Formula & Space group & System & Theory & Remark & Result \\
\hline
Rh$_3$Ir & Pm$\bar{3}$m & (111) facet, 8.8 Å thick layer & r2SCAN+SOC & - & calculated bandgap 0.0 eV \\
RhRu$_2$Ta & P4/mmm & neutral Ta$_\text{Ru}$ defect, 32-atom simulation cell & r2SCAN & - & average nearest-neighbor outward relaxation at the defect site 0.056 Å; largest atomic shift in the host crystal 0.179 Å \\
Ga$_3$In$_3$SeTe$_5$ & Cm & isolated sheet, number of layers: 2 & PET-OMAD-S+D3(BJ) (machine-learned potential) & - & energy of cleavage 0.5 J/m^2 \\
Bi$_8$O$_8$TeS$_3$ & C2/m & - & r2SCAN & - & ρ$_{calc}$ 9.014 g/cc; average nearest-neighbor distance ⟨d$_{NN}$⟩ 2.445 Å; lattice constant a 7.848 Å; lattice parameter b 7.771 Å; lattice constant c 12.24 Å; conventional unit cell angle β 92.83 ° \\
LiIrBi2O6 & R3 & Si substituting for Bi (site 2 of 2), 1 in 6 & r2SCAN & - & average distance from the dopant site to its 6 nearest neighbors 1.860 Å; volume change per atom -3.479 % \\
Mo$_2$W$_3$Nb & Imma & (110) facet, 6.1 Å thick layer & HISS & doubtful: it includes the strain energy of another functional's geometry & surface energy 4.1 J/m^2 \\
IrMo$_3$Ta$_4$ & Pmmm & - & HSE06 & - & average DOS within approximately ±0.4 eV of the Fermi level 0.421 states/eV per atom; shear modulus (VRH average) 107.1 GPa; polycrystalline Young's modulus (Hill) 282.7 GPa; isotropic Poisson ratio (VRH) 0.320; longitudinal sound speed in the polycrystalline material 5.147 km s⁻¹; aggregate shear-wave velocity V$_S$ 2.649 km s⁻¹ \\
InScMgS$_4$ & Imma & - & DD-RSH-CAM & - & calculated maximum gap around the Fermi energy 2.189 eV; calculated E$_{gap}$ (HOMO-LUMO) 2.189 eV \\